First-principles data

Ru2TaTi (P4/mmm), +2% uniaxial strain along [001], other dimensions held by PBEsol -> N(E) within ~0.2 eV of EF 0.809 states/eV per atom, average electron speed at the Fermi level 3.318 10⁵ m/s, strain energy Es 5.089 meV/atom, uniaxial stress σ (positive in tension) 6.120 GPa
CdPbSTe (P4/mmm), at 2 GPa by revPBE -> N(E) within ~0.2 eV of EF 0.138 states/eV per atom
AlTi (P-6m2), at 12 GPa by r2SCAN -> N(E) within ~0.2 eV of EF 1.068 states/eV per atom, average electron speed at the Fermi level 3.306 10⁵ m/s
YZrTaV (Pmm2) by PBEsol -> N(E) within ~0.2 eV of EF 1.076 states/eV per atom, average electron speed at the Fermi level 2.989 10⁵ m/s
LiCo3C (Pm-3m), on the lattice of ScCo3C by PBEsol -> N(E) within ~0.2 eV of EF 1.137 states/eV per atom, near-EF spin polarization -78.12 %, maximum site-projected spin moment 0.776 μB
Ga2LiPd (Fm-3m) by MS2 -> N(E) within ~0.2 eV of EF 0.212 states/eV per atom, average electron speed at the Fermi level 11.10 10⁵ m/s
CoFe2 (Fmmm), -1.5% biaxial strain in the (010) plane by PBEsol -> N(E) within ~0.2 eV of EF 0.837 states/eV per atom, average electron speed at the Fermi level 3.454 10⁵ m/s, near-EF spin polarization -25.14 %, maximum site-projected spin moment 2.407 μB, strain energy Es 7.275 meV/atom, average of the two in-plane principal stresses (tension taken as positive) -6.933 GPa
CSiTi2 (Pmmn), on the lattice of Zr2CSi by LDA -> N(E) within ~0.2 eV of EF 0.537 states/eV per atom
PbSi2 (P3m1) by LDA -> N(E) within ~0.2 eV of EF 0.109 states/eV per atom
Al5Co2Ru3 (P2/m), +1% uniaxial strain along [100] by PBE -> N(E) within ~0.2 eV of EF 0.628 states/eV per atom, strain energy Es 0.959 meV/atom, uniaxial stress σ (positive in tension) 2.543 GPa
NbTe2, sheet by revPBE -> N(E) within ~0.2 eV of EF 0.720 states/eV per atom
GeSn (F-43m) by LDA (remark: doubtful) -> N(E) within ~0.2 eV of EF 0.036 states/eV per atom
AlPtW6 (Pm-3), +1.5% biaxial strain in the (001) plane by PW91 -> N(E) within ~0.2 eV of EF 0.454 states/eV per atom
C2SiV (P6_3mc), -2.25% uniaxial strain along [1-100], other dimensions held by r²SCAN+rVV10 -> N(E) within ~0.2 eV of EF 0.456 states/eV per atom
NbSi4TiW2 (Pmm2), +2% uniaxial strain along [010], other dimensions held by LDA -> N(E) within ~0.2 eV of EF 0.481 states/eV per atom
MoNTi (I4_1md), -2.4% uniaxial strain along [100] by SCAN -> N(E) within ~0.2 eV of EF 0.731 states/eV per atom
Ti2SiN (R-3m) by PBE -> N(E) within ~0.2 eV of EF 0.671 states/eV per atom, average electron speed at the Fermi level 4.005 10⁵ m/s
AuB8Fe (C2/m) by PBE (remark: doubtful) -> N(E) within ~0.2 eV of EF 0.305 states/eV per atom
FeO6Sr2Ti (Fm-3m), on the lattice of Sr2HfFeO6 by LDA -> N(E) within ~0.2 eV of EF 0.298 states/eV per atom, near-EF spin polarization 10.16 %, maximum site-projected spin moment 2.947 μB
IrPt (R-3m) by PBE -> N(E) within ~0.2 eV of EF 1.387 states/eV per atom, average electron speed at the Fermi level 4.646 10⁵ m/s
CSi5 (P3m1) by PBEsol+SOC -> N(E) within ~0.2 eV of EF 0.111 states/eV per atom
AlB2-type B2Ta, +1.5% biaxial strain in the (0001) plane, other dimensions held by PBEsol -> N(E) within ~0.2 eV of EF 0.333 states/eV per atom, average electron speed at the Fermi level 8.603 10⁵ m/s, strain energy Es 9.264 meV/atom, average of the two in-plane principal stresses (tension taken as positive) 10.70 GPa
AgScOSe (Pmm2), at 2 GPa by PBE+D3(BJ) -> N(E) within ~0.2 eV of EF 0.274 states/eV per atom
rhombohedral Sb (R-3m), +2.25% biaxial strain in the (0001) plane by WC (remark: doubtful) -> N(E) within ~0.2 eV of EF 0.082 states/eV per atom
AsIn2N (R3m), +2% uniaxial strain along [0001], other dimensions held by LDA -> N(E) within ~0.2 eV of EF 0.161 states/eV per atom
Ge2Ni3PtSi2 (Pm), +3.6% biaxial strain in the (100) plane, other dimensions held by PBEsol -> N(E) within ~0.2 eV of EF 0.359 states/eV per atom, strain energy Es 34.16 meV/atom, average of the two in-plane principal stresses (tension taken as positive) 10.34 GPa
HfMoS4 (P-6m2) by BLYP (remark: doubtful) -> N(E) within ~0.2 eV of EF 0.135 states/eV per atom
GeSc2SeTe3 (R3m) by optB88-vdW -> N(E) within ~0.2 eV of EF 0.159 states/eV per atom
RuRh (C2) by r2SCAN -> N(E) within ~0.2 eV of EF 0.925 states/eV per atom
WSeTe, sheet, +6% uniaxial strain along a shortest lattice vector by r2SCAN (remark: doubtful) -> N(E) within ~0.2 eV of EF 0.097 states/eV per atom
MoPtS4 (P-6m2) by LDA (VWN) -> N(E) within ~0.2 eV of EF 0.523 states/eV per atom
TaVC2 (P-6m2) by PBE -> N(E) within ~0.2 eV of EF 0.479 states/eV per atom